Within CHGNet 0.3.0 (machine-learned potential), KLaZrSnO6 in I-4 (-1% biaxial strain in the (110) plane) is found to have an energy relative to the unstrained structure of 2.438 meV/atom and a direction-averaged in-plane stress σ$_{ip}$ (positive for tension) of -2.820 GPa.
BaBF$_{5}$ in Pmn2$_{1}$ was studied in r2SCAN, where its median ħω of optical transitions equals 17.76 eV.